First-principles data

PBEsol run on ZnHgCd2SeTe3 (space group No. 25) finished: lowest optical phonon at the zone centre (negative if imaginary) = 24.30 cm⁻¹
HSE06 run on Nb2Ti3Cu4 (space group P-3m1) finished: lowest optical phonon at the zone centre (negative if imaginary) = 49.86 cm⁻¹
PET-MAD-S 1.6 (machine-learned potential) run on ScBN2 (space group No. 156) finished: lowest optical phonon at the zone centre (negative if imaginary) = -173.4 cm⁻¹
PET-OMAD-S (machine-learned potential) run on Pb7Sn2Si (space group No. 8) finished: lowest optical phonon at the zone centre (negative if imaginary) = 13.47 cm⁻¹
rev-vdW-DF2 run on GePBr (space group No. 186), at p = 1 GPa finished: lowest optical phonon at the zone centre (negative if imaginary) = -57.13 cm⁻¹
r²SCAN+D3(BJ) run on C32H30O8S2 (space group No. 2), at p = 1 GPa finished: lowest optical phonon at the zone centre (negative if imaginary) = 40.61 cm⁻¹
PBEsol run on InNiCo2 (space group No. 123) finished: lowest optical phonon at the zone centre (negative if imaginary) = 94.80 cm⁻¹
MACE-MPA-0 (machine-learned potential) run on Rh2NiHf3 (space group No. 123) finished: lowest optical phonon at the zone centre (negative if imaginary) = 55.88 cm⁻¹
SevenNet-l3i5 (machine-learned potential) run on InNi2La (space group No. 38) finished: lowest optical phonon at the zone centre (negative if imaginary) = 78.10 cm⁻¹
PET-OMat-S (machine-learned potential) run on Ni2PdRhSi2 (space group No. 99) finished: lowest optical phonon at the zone centre (negative if imaginary) = 131.3 cm⁻¹
rVV10 run on C14H24N2NiO15P4 (space group C2/c), at 1 GPa finished: lowest optical phonon at the zone centre (negative if imaginary) = 49.31 cm⁻¹
SevenNet-0 (machine-learned potential) run on Hf2Ga3Si (space group Fddd) finished: lowest optical phonon at the zone centre (negative if imaginary) = 37.20 cm⁻¹
LDA run on ordered W0.5Mo0.5Te2 (space group No. 38) finished: lowest optical phonon at the zone centre (negative if imaginary) = 78.66 cm⁻¹
rVV10 run on C4H3Cl2NS (space group No. 14), at p = 1.5 GPa finished: lowest optical phonon at the zone centre (negative if imaginary) = 24.92 cm⁻¹
PBEsol run on Zr2GeC MAX phase finished: lowest optical phonon at the zone centre (negative if imaginary) = 78.25 cm⁻¹
MACE-MPA-0 (machine-learned potential) run on UReB3 (space group P63/mmc), +2.4% uniaxial strain along [11-20], other dimensions held finished: lowest optical phonon at the zone centre (negative if imaginary) = 102.6 cm⁻¹